Within DFT-PBEsol, SrSm2BeO5 (I4/mcm) is found to have an energy to promote an f electron to empty band states (Hubbard-I limit) of 6.5 eV.